Compound  Symmetry  Case  Method  Remark  Result
ordered In0.75Al0.125Ga0.125Sb  Amm2  -  MS2  doubtful: it includes the strain energy of another functional's geometry  enthalpy of formation -0.1 eV atom⁻¹
NiRhMo2  P4/mmm  -  r²SCAN  -  density of electronic states g(E) within roughly 0.4 eV on either side of the Fermi level 0.854 states/eV per atom
ordered Cd0.5Zn0.5S  Cm  substitutional Bi on the Cd site (site 1 of 2), sublattice concentration 1/8  r²SCAN+rVV10  -  substitution energy E_sub 2.5 eV
GaCuHf4  P4/mcc  -  HSE12s  -  density of electronic states g(E) within roughly 0.4 eV on either side of the Fermi level 0.884 states/eV per atom
CaSb2F12  P-1  -  HSE06+D3  -  volume per atom 15 A^3/atom
Fe2BaSe4  I4/m  (100) face, film thickness 7.7 Å  r²SCAN  -  net spin moment 0.9 μB/atom
TaMoS2Se2  P2/m  sheet, 2 layers  N12  -  work function 5.2 eV
Co3Ir3Mo2  P-6m2  -  r²SCAN+rVV10  -  density of electronic states g(E) within roughly 0.4 eV on either side of the Fermi level 0.608 states/eV per atom; spin polarisation in the vicinity of the Fermi level -9.58 %; largest local magnetic moment (spin contribution) 1.478 μB